Simulation summary

FeC₆H₂O₄N₂·2H₂O (space group P1̄), (110) surface plane, 2 H termination above O and FeC₆H₂O₄N₂, from the bulk band edges / hybrid DFT (HSE06) / ionization potential (IP): 4.47 eV